r²SCAN+rVV10 predicts that Tl2CdSiSe4 (I-42m, No. 121) has a hole mass (in the ab plane) of 0.48 m_e and a hole mass (along c) of 4.3 m_e.
r2SCAN predicts that La3RhPt (P21/m) has an interband ε2 (3 eV) of 13 and an interband ε2 (5 eV) of 8.4.
r²SCAN+rVV10 gives Cs3La2TbTe6 (C2/m, No. 12) a volume of 41.6 Å³ per atom.
r2SCAN gives Pd2TaIn (P4/mmm, No. 123) a field gradient Vzz (Pd) of 2.49 ×10²¹ V/m², a field gradient's asymmetry (Pd) of 0.00, a quadrupole coupling size (Pd) of 39.8 MHz, a highest NQR line (Pd) of 11.9 MHz, a field gradient Vzz (Ta) of 1.67 ×10²¹ V/m² and a field gradient's asymmetry (Ta) of 0.00.
r²SCAN + SOC gives Tl2ZnSnS4 (I-42m, No. 121) a valence spin splitting of 0.00 meV, a conduction spin splitting of 0.00 meV and a conduction spin splitting coefficient α of 0.09 eV Å.
r2SCAN gives La2CoPt3As4 (P-4m2) a field gradient Vzz (La) of -0.49 ×10²¹ V/m², a field gradient's asymmetry (La) of 0.46, a quadrupole coupling size (La) of 2.44 MHz, a highest NQR line (La) of 0.512 MHz, a field gradient Vzz (Co) of -5.09 ×10²¹ V/m² and a field gradient's asymmetry (Co) of 0.00.
r2SCAN gives Sr2PtAu3Ge4 (P-4m2, No. 115) a mean Bader basin volume (Sr) of 18.6 Å³, a mean Bader basin volume (Pt) of 24.4 Å³, a mean Bader basin volume (Au) of 25.2 Å³ and a mean Bader basin volume (Ge) of 18.5 Å³.
r²SCAN + SOC predicts that C8H8CdN4S2 (C2/c) has a r2SCAN gap with the coupling of 3.63 eV.
r²SCAN+U gives Fr2FeF6 (I4/mmm, No. 139) a hole mass (in the ab plane) of 22 m_e.
r2SCAN gives ZrAu2Al2 (P4/nmm, No. 129) a volume of 18.1 Å³ per atom.
r²SCAN+rVV10 predicts that CuClF2 (P-1) has an other spins edge below the valence band top of 0.01 eV and an other spins edge above the conduction band bottom of 0.89 eV.
r2SCAN gives PdAuF6 (P21/c, No. 14) a bulk over shear modulus of 2.76, a longitudinal sound speed of 2.73 km/s, a transverse sound speed of 1.35 km/s, a mean sound speed of 1.51 km/s, a Debye temperature of 187 K and a minimum lattice thermal conductivity of 0.52 W/(m K).
r2SCAN gives Mg3Au (P63cm, No. 185) a unscreened plasma energy of free electrons of 5.42 eV, a least unscreened plasma energy over polarisations of 4.66 eV, a plasmonic quality −ε1/ε2 at 633 nm of 0.65, a sunlight absorbed by an opaque piece of 28 %, a daylight through a 10 nm film of 18 % and a mean interband ε2 from 800 to 2500 nm of 35.
r2SCAN predicts that Mg14CuSn (P-6m2, No. 187) has a nearest neighbours (Mg–Cu) of 3.01 Å, a nearest neighbours (Mg–Mg) of 3.04 Å and a nearest neighbours (Mg–Sn) of 3.13 Å.
r2SCAN predicts that VCrMnRu (F-43m, No. 216) has a magnetisation of 0.44 T and a spin polarisation at Fermi level of 44 %.
r2SCAN predicts that Sr2IrPdN (P4/mmm, No. 123) has a volume of 21.8 Å³ per atom.